DFT results

trigonal Hf6N8NbZr (P3m1) was studied in r2SCAN+rVV10, where its near-Fermi-level density of states (DOS, window half-width ≈ 0.4 eV) equals 0.246 states/eV per atom. Within rVV10, 3R-TaSe2 (R3m) is found to have a near-Fermi-level density of states (DOS, window half-width ≈ 0.4 eV) of 0.677 states/eV per atom. A vanadium-on-Ta substitution in tetragonal MoNTa (P4/nmm) (1 of 8 replaced) was studied in r2SCAN+SOC, where its near-Fermi-level density of states (DOS, window half-width ≈ 0.4 eV) equals 0.294 states/eV per atom. tetragonal MnRh2Si (I4/mmm) was studied in DFT (r2SCAN), where its near-Fermi-level density of states (DOS, window half-width ≈ 0.4 eV) equals 0.314 states/eV per atom, its near-EF spin polarization equals 1.65 % and its highest spin magnetic moment among all atomic sites equals 3.823 Bohr magnetons. Within DFT (r2SCAN), a neutral Si interstitial in Sn3Ge3Si (Imm2) (28-atom cell) is found to have a near-Fermi-level density of states (DOS, window half-width ≈ 0.4 eV) of 0.171 states/eV per atom. The Ag_In^{0} defect in trigonal Ag5Au4InSn2 (P3m1) (simulation box of 48 atoms) was studied in r2SCAN+rVV10, where its near-Fermi-level density of states (DOS, window half-width ≈ 0.4 eV) equals 0.296 states/eV per atom. monoclinic Cu2HfRb2Te4 (C2/m) was studied in HISS, where its near-Fermi-level density of states (DOS, window half-width ≈ 0.4 eV) equals 0.025 states/eV per atom. tetragonal Mg3Rh4Ti (P4/mmm) was studied in HISS, where its near-Fermi-level density of states (DOS, window half-width ≈ 0.4 eV) equals 0.298 states/eV per atom.